GGA-PBEsol gives Pb_Sb (site 1 of 2) in a sheet of ScBiSb2Te6 (1 out of 4) (remark: doubtful: the moment doesn't fit the electron count, so bands are partly filled on this k-mesh) a net spin moment of the cell of 0.664 μB and a largest spin moment on one atom of 0.046 μB. DFT-LDA predicts that a sheet of TaSSe (#186) (layer count 1) has a density of states within about 0.2 eV of the Fermi level of 0.806 states/eV per atom. SevenNet-0+D3(BJ) (machine-learned potential) predicts that Sb2Te3 (#166) has a formation energy of -0.15 eV/atom. As measured, it has a formation enthalpy of -13.9 kcal/mol (298 K, EMF). GGA-PBEsol predicts that MgZnGeS4 (#74) has a shear modulus (Hill average) of 23.87 GPa, a Young's modulus (Hill average) of 64.72 GPa, a Poisson's ratio (Hill average) of 0.356, a longitudinal speed of sound in a polycrystal of 5.470 km/s, a transverse speed of sound in a polycrystal of 2.589 km/s and an elastic Debye temperature of 323.0 K. DFT-LDA gives a sheet of MnSSe (#10) (N = 2 layers) a density of states within about 0.2 eV of the Fermi level of 0.511 states/eV per atom, a spin polarisation near the Fermi level of -34.63 % and a largest spin moment on one atom of 2.573 μB. GGA-PBEsol predicts that the (100) Ga3As2Sb surface (#5) (18.5 Å thick) has an electron affinity of 4.16 eV. PBEsol+D3(BJ) predicts that the (110) surface of zinc-blende GaP (F-43m) (9.6 Å film) has an electron affinity of 4.48 eV. Experimentally, the (110) surface of GaP (F-43m) has an electron affinity of 3.45 eV (single crystal, (110) face, cleaved surface, approximate preliminary value, photoemission). DFT-LDA gives the (11-20) Cd3Se2Te surface (#156) (8.8 Å thick) an electron affinity of 4.52 eV. PW91 gives the (11-20) ordered Cd0.5Zn0.5S surface (#160) (7.9 Å thick) a surface energy of 0.41 J/m2. SCAN gives cubic ZnTe (remark: doubtful: it includes the strain energy of another functional's geometry) a formation energy of -0.48 eV/atom. When it is measured, the formation enthalpy is -120.5 kJ/mol (zincblende, 298 K). PET-OMat-S (machine-learned potential) gives Sn2Si4C3Ge3 (#8) a bulk modulus of 91 GPa. PBE+D3(BJ) predicts that ordered MoS0.75Te1.25 (#6) has a density of states within about 0.4 eV of the Fermi level of 0.376 states/eV per atom. GGA-PBE predicts that Hf_Nb in NbMoN2 (#25) (1 out of 8) has a substitution energy of -1.02 eV. GGA-PBE predicts that the (010) Hf2Ti2CN surface (#65) (7.6 Å thick) has a theoretical band gap of 0.00 eV. MACE-MPA-0 (machine-learned potential) gives a sheet of MoPBr (#186) (layer count 1) (remark: doubtful: it includes the strain energy of another functional's geometry) a formation energy of -0.14 eV/atom. r2SCAN meta-GGA predicts that Sn_Sb (site 1 of 2) in GaAl4As3Sb2 (#8) (1 out of 6) (remark: doubtful: the moment doesn't fit the electron count, so bands are partly filled on this k-mesh) has a net spin moment of the cell of 0.566 μB and a largest spin moment on one atom of 0.079 μB. HSE06@PBE gives the (11-20) ordered In0.5Ga0.5N surface (#156) (8.4 Å thick) an electron affinity of 4.44 eV. GGA-PBE predicts that a (111) film of CoSi2 (~9 Å thick, outermost Si replaced by W) has a density of states within about 0.2 eV of the Fermi level of 0.466 states/eV per atom, a spin polarisation near the Fermi level of 50.98 % and a largest spin moment on one atom of 0.325 μB. r2SCAN meta-GGA predicts that the (10-10) surface of KAgBr2 (P-3m1) (3.7 Å film) has a mean distance to the nearest neighbour of 2.897 Å, a distance between the film's outermost nuclei of 1.882 Å and a shortest distance between two atoms of 2.806 Å. PET-OMat-S (machine-learned potential) gives the (10-10) surface of wurtzite AlP (P63mc) (10.0 Å film) a surface energy of 0.79 J/m2. DFT-LDA gives the (110) Ti2ZnSi surface (#47) (8.9 Å thick) a density of states within about 0.2 eV of the Fermi level of 1.028 states/eV per atom. GGA-PBEsol predicts that the (11-20) Na3Cl2I surface (#164) (8.5 Å thick) has an electron affinity of 2.30 eV. GGA-PBEsol gives neutral Co_Si (site 3 of 3) in Ru2Co3Si5 (#123) (cell size N_atoms = 40) a density of states within about 0.4 eV of the Fermi level of 0.582 states/eV per atom, a spin polarisation near the Fermi level of -9.26 %, a net spin moment of the cell of 1.789 μB and a largest spin moment on one atom of 1.111 μB. GGA-PBEsol gives the (110) surface of ZrTiS2 (P4mm) (4.9 Å film) a mean distance to the nearest neighbour of 2.469 Å, a distance between the film's outermost nuclei of 3.096 Å and a shortest distance between two atoms of 2.409 Å.